DFT results

formula & case & theory & remark & transition level above valence band of amorphous InGaZnO4 (0/-2) [eV] \\
\hline
O_i near the a-SiO$_{2}$/a-InGaZnO$_{4}$ interface & on the a-SiO$_{2}$ side, 1.6 Å from interface 2, bonds: 2 O at charge +2, 2 Si at charge -2 & TASK & one site in one model; the defect moves or rebonds away from this site; not converged with the cell's size; the same calculation in HSE06 missed its lab check & 1.04 \\